Simulation summary

We ran r2SCAN+rVV10 shifted to the HSE06 gap on In3AsP2 (Cc, #9) and found that its zero-frequency electronic refractive index is 3.14, its electronic part of the relative permittivity (ε_el) is 9.87, its 589 nm refractive index is 3.53, its birefringence Δn at long wavelengths is 0.002, its 589 nm birefringence is 0.004 and its lowest photon energy with direct absorption coefficient α_dir ≥ 1 μm⁻¹ is 1.12 eV.
When Li2PrNpO2Se2 (P4mm, #99) is calculated with r2SCAN shifted to the HSE06 gap, the zero-frequency electronic refractive index is 2.29, the electronic part of the relative permittivity (ε_el) is 5.23, the 589 nm refractive index is 2.44, the birefringence Δn at long wavelengths is 0.040, the 589 nm birefringence is 0.007 and the lowest photon energy with direct absorption coefficient α_dir ≥ 1 μm⁻¹ is 2.41 eV.